Calculated properties

## triclinic C16H12ClFO3S (space group P-1, No. 2)
r²SCAN+rVV10 shifted to the HSE06 gap results
principal refractive index at 589 nm (30° from a): 1.70
589 nm index of refraction with vibration direction nearly normal to (001): 1.83
index of refraction at 45° to the b-axis for a wavelength of 589 nm: 2.01

## orthorhombic MnNiLiO4 (space group Imma, No. 74)
r²SCAN+U shifted to the HSE06 gap results
refractive index n_a at 589 nm: 2.66
refractive index at 589 nm for light polarized along b: 2.65
RI at 589 nm (along c): 2.52

## Ba3U2SnS9 (space group P-3m1)
r²SCAN+rVV10 shifted to the HSE06 gap results
refractive index at 589 nm (E ⊥ c): 2.00
RI at 589 nm (along c): 1.81

## BaTiPoO6 (space group P-31c)
r²SCAN shifted to the HSE06 gap results
refractive index at 589 nm (E ⊥ c): 2.24
RI at 589 nm (along c): 2.01

## C9H11ClN2O (space group P-1)
r²SCAN+rVV10 shifted to the HSE06 gap results
principal refractive index at 589 nm (8° from a): 1.55
index of refraction at 32° to the b-axis for a wavelength of 589 nm: 1.85
index of refraction at 589 nm for light polarized 49° from the c-axis: 2.08

## orthorhombic GaBF4 (space group Pnma, No. 62)
r²SCAN shifted to the HSE06 gap results
refractive index n_a at 589 nm: 1.58
refractive index at 589 nm for light polarized along b: 1.58
RI at 589 nm (along c): 1.57

## monoclinic Ni5Nb3Sb5 (space group C2, No. 5)
r²SCAN shifted to the HSE06 gap results
index of refraction at 589 nm for light polarized 11° from the c-axis: 4.50
refractive index at 589 nm for light polarized along b: 4.74
principal refractive index at 589 nm (34° from a): 4.77

## trigonal Ni2CsSe3 (space group P-3m1, No. 164)
r²SCAN+rVV10 shifted to the HSE06 gap results
refractive index at 589 nm (E ⊥ c): 3.76
RI at 589 nm (along c): 2.77

## monoclinic IrAgCsF6 (space group C2, No. 5)
r²SCAN shifted to the HSE06 gap results
index of refraction at 589 nm for light polarized 4° from the c-axis: 1.53
refractive index at 589 nm nearly normal to the bc plane: 1.74
refractive index at 589 nm for light polarized along b: 2.01

## K3Tl2US6 (space group P-1)
r²SCAN+rVV10 shifted to the HSE06 gap results
index of refraction at 589 nm for light polarized 9° from the c-axis: 2.31
principal refractive index at 589 nm (10° from a): 2.43
index of refraction at 19° to the b-axis for a wavelength of 589 nm: 2.57

## Rb3Nd2AcSe6 (space group C2/m)
r²SCAN+rVV10 shifted to the HSE06 gap results
refractive index at 589 nm normal to the ab plane: 2.27
refractive index at 589 nm for light polarized along b: 2.42
refractive index n_a at 589 nm: 2.42

## monoclinic TlRbSe (space group P21/m, No. 11)
r²SCAN+rVV10 shifted to the HSE06 gap results
index of refraction at 589 nm for light polarized 37° from the c-axis: 2.62
refractive index at 589 nm for light polarized along b: 2.71
principal refractive index at 589 nm (13° from a): 2.78